Crystal & Symmetry & Case & Method & Remark & Result & experiment \\
\hline
TiO$_{2}$:Ca (rutile, 1 Ca_Ti + 1 V_O in 12 f.u.) & - & zero-stress geometry in Pm, lowest-energy atomic arrangement found, directions of the perfect rutile cell, taking a ≤ b & r2SCAN+rVV10 & not checked against measurements; the rutile cell is partly reconstructed; the rutile cell can't hold a distortion that may lower it & lattice constant a 4.617 Å; lattice constant b 4.617 Å; lattice constant c 2.966 Å; volume per formula unit 31.61 Å³; largest deviation of a cell angle from 90° 1.0 degrees & - \\
D022 Al3Hf & I4/mmm & r2SCAN structure & HSE06 + Boltzmann transport with a constant mean free path & not checked against measurements & transverse orbital magnetoresistance Δρ/ρ (averaged over three axes, with field times mean free path at 100 T nm) 0.56 %; transverse orbital magnetoresistance Δρ/ρ (averaged over three axes, with field times mean free path at 1000 T nm) 24 %; longitudinal orbital magnetoresistance Δρ/ρ (averaged over three axes, with field times mean free path at 100 T nm) 0.23 %; longitudinal orbital magnetoresistance Δρ/ρ (averaged over three axes, with field times mean free path at 1000 T nm) 9.0 % & - \\
single Al-for-Si substitution 1.9 Å under the mixed Co–Si termination of CoSi$_{2}$(110) & - & - & rev-vdW-DF2 & - & height of Al above the clean surface's top atoms -1.87 Å; displacement of Al from the lattice site 0.01 Å; distance from Al to the nearest Co 2.39 Å; distance from Al to the nearest Si 2.60 Å; Bader charge of Al 1.99 e; largest displacement of a host atom 0.09 Å & - \\
NbNi3 & Pmmn & r2SCAN structure, axes a < c < b & LAK + Boltzmann transport with a constant mean free path & the same calculation in r2SCAN missed its lab check; a component's sign depends on the scattering that is assumed; so anisotropic that a polycrystal's value can lie far from the mean & ordinary weak-field Hall coefficient at 295 K (negative if electron-like) (field along a) 2.66 ×10⁻¹⁰ m³/C; ordinary weak-field Hall coefficient at 295 K (negative if electron-like) (field along b) 3.24 ×10⁻¹⁰ m³/C; ordinary weak-field Hall coefficient at 295 K (negative if electron-like) (field along c) -0.271 ×10⁻¹⁰ m³/C; ordinary weak-field Hall coefficient at 295 K (negative if electron-like) (averaged over directions) 1.88 ×10⁻¹⁰ m³/C & - \\
tungsten (W) & No. 229 & Os substituting for W at the (112) coherent twin boundary & PBEsol on r2SCAN geometries & not checked against measurements & segregation energy (on the site nearest the fault plane, negative if bound) -0.442 eV; segregation energy (on the lowest site near the fault, negative if bound) -0.535 eV & - \\
single nitrogen atom on a pristine suspended single-layer 1H-MoS$_{2}$ membrane & - & saddle-point configuration for penetration & r2SCAN+rVV10 & bonds of the sheet break open & computed gap between the filled and empty levels at Γ (in a periodic sheet of 81 atoms) 0.77 eV & - \\
NiCl$_{2}$ + SiH$_{3}$ → NiCl + SiH$_{3}$Cl (abstraction, gas phase) & - & - & collision theory for hard spheres 5 Å across & not checked against measurements; no saddle was found, and the real rate may be far lower & log10 of an upper bound on the rate constant in cm³ molecule⁻¹ s⁻¹ (100 °C, high-pressure limit) -9.4; log10 of an upper bound on the rate constant in cm³ molecule⁻¹ s⁻¹ (200 °C, high-pressure limit) -9.3; log10 of an upper bound on the rate constant in cm³ molecule⁻¹ s⁻¹ (300 °C, high-pressure limit) -9.3; log10 of an upper bound on the rate constant in cm³ molecule⁻¹ s⁻¹ (400 °C, high-pressure limit) -9.2 & - \\
interstitial oxygen at an asymmetric 22° grain boundary in hexagonal close-packed ruthenium, boundary planes (10 $\bar{9}$ $\bar{1}$ 7)/(5 $\bar{1}$1 6 7) & - & MLIP stability rank 2/136 (rank 1 most stable), solute coverage 0.84 atoms/nm² & LAK + Landauer transport & the same calculation in r2SCAN missed its lab check on pure metals' clean boundaries & specific resistance added to the clean boundary's 0.032 fΩ m²; specific resistance 0.696 fΩ m²; mean electron reflection probability (incident from the (10 -9 -1 7) grain) 52.0 %; mean electron reflection probability (incident from the (5 -11 6 7) grain) 53.1 %; Landauer conductance per area 0.7553 ×10¹⁵ S/m² & - \\
non-crystalline In-Ga oxide of metal composition In:Ga = 2:1 & - & 13 O atoms (those within 4 Å of the defect) at an O vacancy (charge +2; the missing O was bonded to 3 In and 1 Ga; nearest metals Ga at 2.1 Å, In at 2.4 Å, In at 2.6 Å, Ga at 3.2 Å and In at 3.3 Å) & DFT (r2SCAN) & not checked against measurements; a learned potential made the glass; without the cell's charged background, about 0.2 eV higher per unit of positive charge & mean initial-state O 1s binding-energy shift (relative to the same atoms without the defect) 0.13 eV & - \\
Ni2Si & Pnma & (102) surface, outer planes as cut: Ni/Ni/Si/Si at depths of 0.0/0.5/0.7/0.8 Å, axes: 5.0 × 3.7 × 7.0 Å & r2SCAN+rVV10//rev-vdW-DF2 & not checked against measurements & work function 4.77 eV & Ni2Si (Pnma): work function 4.9 eV \\
wurtzite ZnO & P63mc & Cu on Zn's site, charge 0, spin 1/2, about Cs symmetry, nucleus: O with 1 Cu at 1.89 Å and 3 Zn at 1.99 Å, 1.89 Å from the atom with the most spin & r2SCAN on HSE06 geometries & its structure isn't quite that of the measured centre & quadrupole coupling eQVzz/h of ¹⁷O -2.41 MHz; net spin on the atom (in its Voronoi cell) 0.136 electrons & - \\
Ni$_{12}$Zr$_{2}$P$_{7}$ & No. 174 & DFT-r2SCAN optimised crystal structure & LAK + Boltzmann transport with a constant relaxation time & the same calculation in r2SCAN missed its lab check on Hall coefficients for a constant mean free path; the mean Hall coefficient's sign depends on the scattering that is assumed; so anisotropic that a polycrystal's value can lie far from the mean & ordinary weak-field Hall coefficient at 295 K (negative if electron-like) (field along a) 5.19 ×10⁻¹⁰ m³/C; ordinary weak-field Hall coefficient at 295 K (negative if electron-like) (field along c) -4.91 ×10⁻¹⁰ m³/C; ordinary weak-field Hall coefficient at 295 K (negative if electron-like) (averaged over directions) 1.82 ×10⁻¹⁰ m³/C & - \\
RhO(chd) adsorbed on Rh(111) & - & chd: 1,3-cyclohexadiene & rev-vdW-DF2 & - & net Bader charge on the adsorbate -0.33 e; work function change on adsorption (one adsorbate per 1.01 nm²) -1.19 eV; highest harmonic wavenumber of the adsorbate 3094 cm-1 & - \\
SiF2I2 adsorbed on Si-terminated hexagonal MoSi2(10-11) & - & - & r2SCAN+rVV10//rev-vdW-DF2 & the same calculation in rev-vdW-DF2 missed its lab check & adsorption energy (negative if bound) -0.57 eV; formation energy (against HF(g), SiH4(g), HI(g) and H2(g)) -4.55 eV & - \\
HCl-mediated Ga–Sb bond scission in the GaSb model cluster Ga(OH)$_{2}$(H$_{2}$O)-SbH$_{2}$ in water & - & route starting with metal binding of the new group, in 1 M pre-associated etchant with 3 extra explicit solvent waters & ωB97M-V/C-PCM//B3LYP-D4 & this method missed its lab check; includes the metal's uptake of water; the metal may hold too few waters & Gibbs energy of the product complex relative to the separated reactants (25 °C) -26.7 kJ/mol & - \\
the gas-phase dissociative ionization e⁻ + SeCl(SMe) → SeCl + SMe⁺ + 2 e⁻ & - & - & B2GP-PLYP-D3(BJ)//ωB97X-D3(BJ) & not checked against measurements & thermochemical threshold energy at 0 K 11.54 eV & - \\
a-InGaZnO (In:Ga:Zn = 4:2:3) & - & Ga atom (bonded to 4 O at 1.81 to 1.87 Å) (the higher in coupling of 2 such), melt-quench model no. 1, without defects & DFT (r2SCAN) & such values missed their lab check; a learned potential made the glass & quadrupole coupling C_Q of ⁷¹Ga 12.9 MHz; field-gradient asymmetry η 0.36 & - \\
Si(100)-(2×1), with one Cl on each dimer atom & - & etch step (*Ge)2SiCl2 + HCl(g) → (*Ge)SiCl3 + *GeH (HCl breaking the Si-Ge back bond; once the site has reacted with 1 Cl2; Ge in place of three of the site's Si neighbours), 1.18 nm² cell & HSE06-D3(BJ)//r2SCAN+rVV10 & r2SCAN+rVV10 missed its lab check on barriers; a lower path may exist; includes the strain of a crowded layer & activation barrier (from the adsorbed state) 1.88 eV; transition-state energy (relative to the separated reactants) 1.70 eV; reverse barrier 1.76 eV; overall barrier (largest rise from any state to a later one) 1.88 eV & - \\
Si on the Ni site at the (011) twin boundary in MnP-type NiSi & - & one antisite atom per 0.66 nm² & DFT-PBEsol & not checked against measurements & Rice-Wang change in the work of separation per antisite atom (negative if embrittling) (antisite atom at its most stable site on either fracture surface) -1.35 eV & - \\
amorphous TaN (a-TaN) & - & spin-degenerate calculation & RPBE on rescaled r2SCAN cells & not checked against measurements; a learned potential made the glass & density 13.02 g/cm³ & - \\
alpha-quartz silicon dioxide & No. 154 & Sb-on-Si substitution, μ$_{tot}$(q = 0) = 1 μB, μ$_{tot}$(q = -1) = 0 μB, q = 0 in a metastable atomic configuration & r2SCAN + one-dimensional multiphonon theory with HSE06 coupling & such values missed their lab check badly, and real capture can be far faster & direct multiphonon capture cross-section at 300 K (electron capture at charge 0) 1.2e-19 cm² & - \\
titanium disilicide (TiSi$_{2}$) & No. 70 & C54-type structure, setting with b < a < c, [011] tensile loading, remaining stresses relaxed to zero & RPBE & not checked against measurements; in r2SCAN an instability sets in before the peak & engineering tensile strain at the peak stress 17.5 % & - \\
I4/mmm Pt2Si(112) with a flat, clean surface & - & cell cross-section parallel to the surface: 137 Å² & PBEsol + spin-orbit coupling + Boltzmann transport & the same calculation in r2SCAN missed its lab check on pure metals & diffuseness 1 - p of electron scattering (share of drift momentum lost, 0 if specular) 0.813; added resistivity times thickness per surface of a thick film (averaged over current directions) 25.32 μΩ cm nm; added resistivity times thickness per surface of a thick film (current along [11-1]) 21.59 μΩ cm nm; added resistivity times thickness per surface of a thick film (current along [1-10]) 29.07 μΩ cm nm; diffuseness 1 - p of electron scattering (share of drift momentum lost, 0 if specular) (before relaxation) 0.799; added resistivity times thickness per surface of a thick film (if it were fully diffuse) 31.13 μΩ cm nm & - \\
CHCH$_{2}$CCCHCHC* on Ir(211) & - & - & optB88-vdW//rev-vdW-DF2 & the same calculation in rev-vdW-DF2 missed its lab check & formation energy (against CH4(g) and H2(g)) 6.49 eV & - \\
bilayer of α-In2Se3 (fourfold side down) sliding from AbBcA BaAcB to AbBcA CbBaC stacking & - & atomic planes listed from the bottom, A/B/C for anions and a/b/c for cations & optB86b-vdW & not checked against measurements; rough, as the gap is nearly or fully closed; a layer's own planes slip at some shifts, so it may keep its form only by symmetry & change in the electrostatic potential step (vacuum above minus below) -30.0 mV; switchable 2D polarization (half the magnitude of the change in the vertical dipole per area) 0.133 pC/m & - \\
β-Si3N4 & P63/m & S on N's site, charge -2, spin 1/2, on the N site with 3 Si at a mean 1.74 Å, about C1 symmetry, nucleus: Si with 3 N at 1.79 to 1.80 Å and 1 S at 2.21 Å, with the most spin & DD-PBE0 on HSE06 geometries & this charge is never the stable one; the isotropic part lacks core polarization & isotropic ²⁹Si hyperfine coupling a -443 MHz; axial ²⁹Si hyperfine coupling b (A∥ = a + 2b) -33.7 MHz & - \\
gas-phase dissociative ionization e⁻ + n-C3F7I → C2F5⁺ + CF2I + 2 e⁻ & - & parent molecule: heptafluoro-1-iodopropane & B2GP-PLYP-D3(BJ)//ωB97X-D3(BJ) & this method's mean absolute error is over its lab check's limit & thermochemical threshold energy at 0 K 12.86 eV & - \\
lead-doped ZrO$_{2}$, monoclinic P21/c polymorph, 6.25% cation-site substitution, 3.12% of O sites vacant as compensation & - & fully relaxed, single Zr$_{30}$Pb$_{2}$O$_{62}$ SQS & DFT (LDA) & not checked against measurements & mean optical permittivity 5.46 & - \\
Al3Sc & Pm-3m & dissolved Si, rich limits set by the pure elements or spontaneous vacancies, ignoring other compounds & DFT (r2SCAN) & this method missed its lab check & equilibrium activation energy of diffusion by Al vacancies, from its most stable site (Al-rich) 2.49 eV; equilibrium activation energy of diffusion by Al vacancies, from its most stable site (Sc-rich) 1.84 eV & - \\
antipolar orthorhombic (Pbca) ZrO2 with Al on 12.5% of the cation sites and F on 6.25% of the anion sites & - & stress-free, one quasi-random Zr28Al4O60F4 cell & DFT (LDA) & not checked against measurements; the polar phase is strongly distorted; a more distorted form of the stress-free polar phase is lower & energy relative to the polar Pca21 phase 0.7 meV per formula unit & - \\
the reaction Mo(C6H6)2* + O* → Mo(C6H6)* + cyclo[CH(O)CHCHCHCHCH]* on Mo(110) & - & - & rev-vdW-DF2 & this method missed its lab check; the path may rise further; only an estimate, as no saddle converged & activation barrier from the separately adsorbed reactants 1.24 eV & - \\
amorphous-phase InGaZnO$_{4}$ & - & O atom (of a hydroxyl; neighbours Zn at 2.00 Å (which has 5 O), Zn at 2.07 Å (4 O), In at 2.16 Å (6 O); H at 0.994 Å; 0.99 Å from the defect) at interstitial H (charge +1; as a hydroxyl; nearest metals Zn at 2.3 Å, Zn at 2.4 Å, Zn at 2.5 Å, In at 2.5 Å and In at 2.7 Å) & r2SCAN ΔSCF & a learned potential made the glass; without the cell's charged background, about 0.2 eV higher per unit of positive charge & core-level O 1s binding-energy shift (relative to its element's mean in the defect-free film) 1.13 eV & - \\